Simulation summary

Compound  Space group  Case  Functional  Remark  Highest Γ-point phonon frequency [1/cm]
CeCuGe  P6_3/mmc  -0.8% biaxial strain in the (0001) plane  DFT (r2SCAN)  without LO-TO splitting  224